Computed values

CdAlCl4 (P-1) by DD-RSH-CAM -> calculated band gap energy E_g from DD-RSH-CAM 5.26 eV
KLiSb₂O₆ (R3) by DD-RSH-CAM -> calculated band gap energy E_g from DD-RSH-CAM 3.97 eV
CdAl2Te4 (I-42m) by DD-RSH-CAM -> calculated band gap energy E_g from DD-RSH-CAM 2.41 eV